{"formula": "BaAuAgGe2", "sg": "I-4m2", "xc": "DFT (PBEsol)", "DOS near EF (about ±0.4 eV) [states/eV per atom]": 0.366}
{"formula": "TiNb2Pt", "sg": "P42/mmc", "case": "Pd substituting for Pt, 1 in 8", "xc": "r²SCAN+SOC", "DOS near EF (about ±0.4 eV) [states/eV per atom]": 0.819}
{"formula": "Nb₆O", "sg": "C2/m", "case": "F_O, 1-in-4 replacement", "xc": "vdW-DF3-opt2", "DOS near EF (about ±0.4 eV) [states/eV per atom]": 0.742}
{"formula": "WVS₃Te", "sg": "P3m1", "case": "As_S (site 5 of 6), 1-in-18 replacement", "xc": "rVV10", "DOS near EF (about ±0.4 eV) [states/eV per atom]": 0.371, "spin polarisation near the Fermi level [%]": -13.12, "total spin moment per cell [μB]": 2.441, "largest atomic spin magnetic moment [μB]": 0.692}